First-principles data

transition-state theory on rev-vdW-DF2//r2SCAN+rVV10 (no better than guessing on published processes) predicts that the initial uptake of tetrakis(dimethylamido)molybdenum after the inhibitor acetic acid (100 Pa; a layer with a one-molecule gap in each cell wherever it stays) on bare Mo(110) versus amorphous SiO2 with 4.1 OH per nm² (precursor at 10 Pa) (remark: this method missed its lab check on sticking probabilities; first steps on ideal surfaces, not a film's selectivity; one patch of a glass that a learned potential made; the limits are for a further step that takes 1 s or no time; the slab has a lower form; this approach missed its lab check on selectivity; uptake on SiO2 is rough) has a lower bound on log10(r_uptake on Mo(110) / r_uptake on SiO2) at 150 °C of -1.8 and an orders of magnitude by which uptake on Mo(110) is faster than on SiO2 at 150 °C, upper limit of 4.4.